Simulation summary

CHC adlayer on Si-terminated CoSi2(111), surface cell area 1.12 nm² | r2SCAN+rVV10//rev-vdW-DF2 (remark: not checked against measurements; the surface itself rearranges; may be far too high, as forms that rebuild the surface were set aside) | average formation energy per adsorbate with respect to CH4 and H2 gases, 15.2 adsorbates/nm² 4.39 eV
SiF adlayer on Si-terminated NbSi2(10-12), surface cell area 1.53 nm² | optB88-vdW//rev-vdW-DF2 (remark: not checked against measurements; the surface itself rearranges; at best metastable in rev-vdW-DF2; lies above a mixture of thinner and denser layers in rev-vdW-DF2) | E_f/adsorbate (mean) at 12.4 per nm², gas references HF, SiH4 and H2 -1.16 eV
Al(CH3) adsorbed on Co(0001), surface cell area 0.85 nm² | RPBE//rev-vdW-DF2 (remark: not checked against measurements) | average formation energy per adsorbate with respect to solid Al, CH4 gas and H2 gas, 9.4 adsorbates/nm² 0.22 eV | average formation energy per adsorbate with respect to solid Al, CH4 gas and H2 gas, 10.6 adsorbates/nm² 0.40 eV
an adlayer of WCp on W(110), 1.78 nm² cell | rev-vdW-DF2 (remark: not checked against measurements) | average formation energy per adsorbate with respect to solid W, CH4 gas and H2 gas, 5.1 adsorbates/nm² 5.35 eV